Calculated properties

A full inhibitor layer of bis(dimethylamino)dimethylsilane (bound by SiMe2(NMe2)2 + H* → SiC4H12N* + C2H7N) on OH-terminated a-MoO3 (4.1 OH/nm²) as a model for molybdenum native oxide (1.46 nm² cell, 2.0 molecules per nm²) was studied in r²SCAN+rVV10 (remark: one patch of a glass that a learned potential made; this layer may not form), where its average silicon–oxygen distance for the bonds that attach the adsorbate to the surface equals 1.69 Å, its mean Bader charge of the largest adsorbed fragment of a molecule equals 0.94 e and its Δμz of the cell relative to the uninhibited surface, with z along the outward normal and positive meaning positive end outward equals 1.09 e Å.
Within r²SCAN+rVV10, a full inhibitor layer of (dimethylamino)dimethyl(3,3,3-trifluoropropyl)silane (bound by SiMe2(C2H4CF3)(NMe2) + H* → SiC5H10F3* + C2H7N) on amorphous HfO2 with 6.7 OH per nm² (1.19 nm² cell, 1.7 molecules per nm²) (remark: one patch of a glass that a learned potential made) is found to have an average silicon–oxygen distance for the bonds that attach the adsorbate to the surface of 1.64 Å, a mean Bader charge of the largest adsorbed fragment of a molecule of 0.80 e and a Δμz of the cell relative to the uninhibited surface, with z along the outward normal and positive meaning positive end outward of -0.01 e Å.